Computed values

crystal, symmetry, case, method, electronic density of states near the Fermi level (within about 0.4 eV) [states/eV per atom]
rhombohedral SnGe9, "R3m, #160", -, GGA-PBEsol, 0.073
trigonal In3NAs2, "P3m1, #156", "S replacing As (SAs) (site 2 of 2), 12.5% S-doped", MS2, 0.100
tetragonal CoRuSi2, "P4/mmm, #123", "Ga replacing Si (GaSi), 1-in-16 replacement", GGA-PBEsol, 0.457
trigonal IrRuBr6, "P-31m, #162", "S replacing Br (SBr), 1-in-18 replacement", PBE+D3(BJ), 0.488
1H-AlCaSi, "P-6m2, #187", -, r²SCAN, 0.323
Ir2AlSi2, P-3m1, "Cu substituting for Ir, 16.7% Cu", GGA-PBEsol, 0.152
rhombohedral PbGeCSi, "R3m, #160", -, GGA-PBE, 0.107
WTiSi2, P-6m2, -, rSCAN, 0.474